DFT results

ordered Sc₀.₇₅Al₀.₂₅N (C2/m) was studied in HSEsol, where its calculated Eg equals 1.3 eV. ordered Sn₀.₅Ge₀.₄Si₀.₁ (Imm2) (at 4 GPa) was studied in hybrid DFT (HSE06) (remark: doubtful), where its calculated Eg equals 0.3 eV.